{"formula": "O4TiV", "sg": "P-42_1m, #113", "xc": "DFT-PBEsol", "near-Fermi-level density of states (DOS, window half-width ≈ 0.4 eV) [states/eV per atom]": 0.393, "spin polarisation near the Fermi level [%]": 80.75, "largest local magnetic moment (spin contribution) [Bohr magnetons]": 0.721}
{"formula": "Ru2PtNiAl4", "sg": "R-3m", "xc": "PET-OMat-S (machine-learned potential)", "minimum optical phonon frequency ω_min at the Γ point (imaginary modes negative) [cm-1]": 130.6}